monoclinic GdO2 [C2/m, #12], U: 5, valence: 3 by r²SCAN+U, with Gd³⁺ and U = 5 eV => uppermost filled 4f level position calculated with r2SCAN + Hubbard U -5.1 eV, r2SCAN+U energy of the lowest unoccupied 4f state 6.6 eV